According to OFR2, Mn at the Rh position (Mn_Rh) in BiRhS2 (No. 166) (25% Mn substitution) has a density of states within about 0.4 eV of the Fermi level of 0.272 states/eV per atom, a spin polarisation near the Fermi level of 28.97 % and a largest spin moment on one atom of 3.479 μB.
At the DFT (PBEsol) level, Cu4Ni3Co (No. 35) shows a density of states within about 0.4 eV of the Fermi level of 1.083 states/eV per atom, a spin polarisation near the Fermi level of -48.99 % and a largest spin moment on one atom of 1.600 μB.
At the vdW-DF3-opt2 level, Pb at the Ta position (Pb_Ta) in IrTaSi (No. 62) (1 of 8 replaced) shows a density of states within about 0.4 eV of the Fermi level of 0.410 states/eV per atom.
According to SOGGA, 1T-NbSe2 (P-3m1) has a density of states within about 0.4 eV of the Fermi level of 0.536 states/eV per atom.
At the r²SCAN+rVV10 level, a neutral Se vacancy (site 7 of 8) in Nb2WMoSe8 (P3m1) (36-atom cell) shows a density of states within about 0.4 eV of the Fermi level of 0.359 states/eV per atom.
At the r²SCAN+SOC level, a neutral C vacancy (V_C) (site 1 of 3) in WNb5C3N3 (No. 156) (48-atom host supercell) shows a density of states within about 0.4 eV of the Fermi level of 0.327 states/eV per atom.
According to DFT (PBEsol), Cu at the Si position (Cu_Si) in Ni2TbSi2 (No. 139) (1 of 10 replaced) has a density of states within about 0.4 eV of the Fermi level of 1.801 states/eV per atom, a spin polarisation near the Fermi level of -64.03 %, a net spin moment of the cell of 30.57 μB and a largest spin moment on one atom of 5.974 μB.
According to DFT (PBEsol), Ca3RhZn3 (P-1) has a density of states within about 0.4 eV of the Fermi level of 0.600 states/eV per atom.